Computed values

crystal; symmetry; case; method; remark; result; experimental value
CsAgTeS3; P21/c; (001) surface, 8.2 Å film; DFT-HSE06; -; calculated bandgap energy 3.1 eV; bulk CsAgTeS3 (β-KAgTeS3 type): band gap = 2.4 eV
Ni3Sn2(10-11) surface; No. 166; t_film = 4.4 Å; DFT-r2SCAN; -; calculated bandgap energy 0.0 eV; -
HfTi5Ga6; No. 71; -; SevenNet-0 (machine-learned potential); -; "G_Hill 18.99 GPa; aggregate Young's modulus Y (VRH) 54.08 GPa; ν (Hill average) 0.424; polycrystalline longitudinal sound velocity 4.482 km s⁻¹; polycrystalline shear wave velocity 1.628 km s⁻¹; Debye temperature from elastic constants 217.8 K"; -
BaCaSn; Pnma; (001) surface, 4.8 Å film; HSE03; doubtful: it includes the strain energy of another functional's geometry; surface energy 0.4 J m-2; -
Cd2STe; R3m; (11-20) surface, 4.4 Å film; DFT-HSE06; -; calculated bandgap energy 2.9 eV; -
ordered Cu2Zn0.5Hg0.5SnSe2Te2; No. 38; -; MACE-MPA-0 (machine-learned potential); -; "G_Hill 16.16 GPa; aggregate Young's modulus Y (VRH) 43.36 GPa; Γ-point frequency of the computational cell's topmost phonon branch 191.5 cm^-1; E_mix (ref. Cu2HgSnSe2Te2 and Cu2ZnSnSe2Te2, both Fmm2) 2.664 meV per atom; ν (Hill average) 0.341; polycrystalline longitudinal sound velocity 3.358 km s⁻¹"; -
W4MoO12; No. 139; Ta incorporated on the W sublattice (TaW), 1 out of 8; DFT-HSE06; doubtful: the cells may differ in a second way, such as a distortion that only some of them made, so their differences needn't come from the stated change; "density of states within about 0.4 eV of the Fermi energy 0.115 states/eV per atom; near-EF spin polarization 3.27 %; net spin magnetic moment per cell 3.766 μ_B; largest local magnetic moment (spin contribution) 0.838 μ_B"; -
Y2NO; No. 166; Cl incorporated on the N sublattice (ClN), 1 out of 7; DFT (LDA); doubtful: it includes the strain energy of another functional's geometry; ΔE_sub 2.8 eV; -
WSeTe; No. 59; neutral vacancy on the Se sublattice (VSe), 24 atoms per supercell; DFT-HSE06; -; "calculated largest gap near EF 0.740 eV; calculated ε(lowest unoccupied) − ε(highest occupied) 0.740 eV"; -
IrPt2CuAl8; No. 21; neutral vacancy on the Pt sublattice (VPt) (next to 8 Al and 2 Ir), 36 atoms per supercell; r2SCAN-L; -; density of states within about 0.4 eV of the Fermi energy 0.404 states/eV per atom; -
Zr2TiSiO8; No. 35; Bi incorporated on the Zr sublattice (BiZr) (site 1 of 2), 1 out of 8; TM; -; "net spin magnetic moment per cell 1 μ_B; largest local magnetic moment (spin contribution) 0.198 μ_B"; -
Hf2Ti2VSe10; -; As substituting for Se (next to 1 Hf and 2 Ti) in a sheet, 10% As; DFT-r2SCAN; -; "density of states within about 0.4 eV of the Fermi energy 0.315 states/eV per atom; near-EF spin polarization 37.80 %; net spin magnetic moment per cell 1.001 μ_B; largest local magnetic moment (spin contribution) 1.296 μ_B"; -
Ba4AuAg2; C2/m; -; DFT-HSE06; -; calculated bandgap energy 0.0 eV; -
CaAlSi; No. 109; -; HSE12; -; density of states within about 0.4 eV of the Fermi energy 0.259 states/eV per atom; -
CsCl-type VRu; -; Zr incorporated on the vanadium sublattice (Zr_{V}), 1 out of 16; DFT-HSE06; -; density of states within about 0.4 eV of the Fermi energy 0.936 states/eV per atom; -
NbF4; I4/mmm; sheet, 1 layer; optPBE-vdW; -; formation energy per atom -3.0 eV/atom; -